{"formula": "Al₂SeS", "case": "2D form, ε_biax = +2% in plane", "xc": "DFT-LDA", "frequency of the lowest Γ-point optical mode (negative values denote imaginary frequencies) [cm^-1]": 71.63}
{"formula": "Cu₂FeSnS₄", "sg": "No. 42", "case": "(100) plane strained biaxially by +1.5%", "xc": "PET-OMat-S (machine-learned potential)", "strain energy Es [meV atom⁻¹]": 3.335, "average in-plane stress (tensile positive) [GPa]": 1.740}